Compound & Case & Method & Remark & Stable charge across the gap of Si [e] \\
\hline
Si dangling bond (backed by three O) with added CH3 near the interface of SiO2 on Si(001) & at a depth of 3.1 Å in amorphous SiO2 from interface 1 & r²SCAN & one site in one model; shallow levels aren't counted; a lower structure may be missing & 0.00 \\